Calculated properties

SiO2/Si(001) stack, Si atom (bonded to 3 O at 1.63 to 1.66 Å and 1 Si at 2.42 Å; 1.4 Å from the defect's centre; 2.5 Å into the amorphous SiO2 from the interface) at an O vacancy (charge 0; 3.1 Å into the amorphous SiO2 from the interface) in a stack; r2SCAN ΔSCF on HSE06 geometries (remark: atoms' shifts narrowly missed their lab check; one small model of the interface; the frozen core made Si's shifts 12% too large in test molecules); XPS binding-energy shift of Si 2p from the same atom's defect-free value -0.68 eV
diamond cubic Si (Fd-3m), Sn on a lattice site next to Se on a lattice site, charge 0, atom: Si with 3 Si at 2.32 to 2.34 Å and 1 Se at 2.53 Å, 2.5 Å from the defect; HSE06 ΔSCF on r2SCAN geometries (remark: such values missed their lab check; one k-point can split like atoms by about 0.3 eV; the frozen core may make Si's shifts 10 to 20% too large; less sure, as charge may have moved towards the hole); change in silicon 2p binding energy from its perfect-crystal value -0.11 eV
model 3 of SiO2 on polar 4H-SiC surfaces, Si atom (bonded to 3 O at 1.67 to 1.78 Å and 2 C at 1.95 to 2.09 Å; bonded to the added C; 1.2 Å into the amorphous SiO2 from the interface at the C face (000-1) of 4H-SiC) at interstitial C (charge -1; spin moment 1 μB; 0.4 Å into the amorphous SiO2 from the interface at the C face (000-1) of 4H-SiC) in a stack; r2SCAN ΔSCF on HSE06 geometries (remark: atoms' shifts narrowly missed their lab check; one small model of the interface; the mean of any spin-split line; a lower structure may be missing; the frozen core made Si's shifts 12% too large in test molecules; not converged with the cell's size); XPS binding-energy shift of Si 2p from the same atom's defect-free value -1.16 eV